Calculated properties

PET-OMat-S (machine-learned potential) run on HfTa2MoW2C6 in Pm, No. 6 (remark: doubtful: the cell and its end members may not have kept one structure) finished: mixing energy relative to HfTa2Mo3C6 and HfTa2W3C6 in the Pm structure = -0.099 meV per atom